Calculated properties

Formula; Symmetry; Case; Functional; Remark; Substitutional energy [eV]
N6NbTi2Zr3; P3m1, No. 156; Sb at the Nb position, substituted fraction x = 1/4; MACE-MPA-0 (machine-learned potential); -; 5.51
AgPPd5; P4/mmm, No. 123; Hg at the Ag position, substituted fraction x = 1/4; r2SCAN+SOC; doubtful: it includes the strain energy of another functional's geometry; -0.66
CuLa2Pt4Si3; C222, No. 21; Ge at the Si position (5-fold site), substituted fraction x = 1/9; r²SCAN; -; 0.40
Bi4La2Rh; P-4m2, No. 115; Si at the Bi position (site 2 of 3), substituted fraction x = 1/16; PET-OMat-S (machine-learned potential); -; 1.24